{"formula": "In2La3Zn(11-20) slab", "sg": "No. 164", "case": "film thickness 8.1 Å", "xc": "r²SCAN", "avg. NN distance rNN [Å]": 3.284, "distance between the top and bottom atomic planes of the slab [Å]": 6.128, "separation of the closest pair of atoms [Å]": 3.146}
{"formula": "IrNi7", "sg": "No. 225", "xc": "SOGGA", "D(E) averaged from about 0.4 eV below to about 0.4 eV above EF [states/eV per atom]": 1.591, "DOS spin polarization near EF [%]": -44.72, "maximum local spin moment [μ_B]": 0.813}
{"formula": "zinc-blende InN", "case": "Sb_In defect, 1 out of 16", "xc": "r²SCAN", "lattice constant a [Å]": 5.014, "average distance from the dopant site to its 4 nearest neighbors [Å]": 2.093, "lattice volume change on a per-atom basis [%]": 0.854}
{"formula": "NbO8VY2", "sg": "No. 119", "xc": "LDA", "remark": "doubtful: it includes the strain energy of another functional's geometry", "ΔHf [eV/atom]": -3.4}